Simulation summary

Compound	Case	Method	Remark	E_ST [eV]
CuAu-ordered copper indium sulfide	small electron polaron	r2SCAN meta-GGA	no self-trapped carrier was found	0.00